With HISS, we obtain for the vacancy-F pair (V<sub>Ga</sub>–F<sub>i</sub>) in wurtzite gallium nitride (space group P6<sub>3</sub>mc) (net spin 0 μB at charge -2 and 1 μB at charge -3) (remark: a lower electronic state was found; one charge is never the lowest (negative U); such values missed their lab check) an E<sub>opt</sub> (vertical), electron photoionization to the conduction band from charge -3 of 3.86 eV and an E<sub>em</sub> for hole capture at q = -3 (vertical, if radiative) of 0.20 eV.
With DFT-HSE06, we obtain for a Br atom occupying an O lattice site (Br<sub>O</sub>) in monoclinic gallium oxide (on the O site with 3 Ga neighbours at a mean 1.91 Å, net spin 0 μB at charge +3 and 1 μB at charge +2) (remark: one charge is never the lowest (negative U); the host also self-traps holes; such energies were too low in their lab check) a vertical absorption energy for exciting a valence band electron to the defect at charge +3 of 3.24 eV.
Calculations on Tc on Ti's site in rutile TiO2 (space group P42/mnm) (net spin 3 μB at charge 0 and 2 μB at charge -1) with HISS (remark: a lower electronic state was found; depends on the cell's size; such values missed their lab check) yield an E<sub>opt</sub> (vertical), electron photoionization to the conduction band from charge -1 of 1.59 eV.
With HISS, we obtain for the W-H pair (W<sub>Hf</sub>–H<sub>i</sub>) in HZO (space group Pc) (net spin 1 μB at charge 0 and 2 μB at charge -1, in a metastable form at charge -1) (remark: such values missed their lab check) an E<sub>opt</sub> (vertical), electron photoionization to the conduction band from charge -1 of 3.30 eV.